Calculated properties

| crystal | space group | case | theory | remark | result |
|---|---|---|---|---|---|
| N3Nb4 | #139 | copper diffusion via vacancies, Nb-site species + V_Nb pair, chemical-potential range cut off by elemental precipitation or spontaneous vacancies, stability against other compounds not imposed | DFT-r2SCAN | this method missed its lab check; diffusion in real samples may be far faster | Ea for diffusion, equilibrium cv, Nb-rich 4.99 eV; Ea for diffusion, equilibrium cv, N-rich 3.36 eV |
| OH(a) → H(a) + O(a) dissociation step on the Co(0001) facet | - | - | RPBE//rev-vdW-DF2 | - | activation energy from the adsorbed reactant 1.03 eV |
| gaseous tetrakis(ethylmethylamido)titanium (Ti(NEtMe)4) | - | C atom (bonded to 2 H, N and C; one of 4 alike), free gas-phase molecule | r2SCAN on r2SCAN+rVV10 geometries | - | Bader charge on C in the ground state 0.50 e; final-state Bader charge of C, including the core-hole charge -0.68 e |
| 4H-silicon carbide | - | P_{i} center, chemical potentials referenced to the elemental phases | DFT-HSE06 | a lower state may be missing; not checked against measurements | energy of defect formation with the Fermi level at the gap centre 8.53 eV; most stable charge state with the Fermi level at midgap 1 e; E_form at the VBM (q = +3) 4.91 eV; E_form at the VBM (q = +1) 6.96 eV; E_form at the VBM (q = -1) 11.38 eV |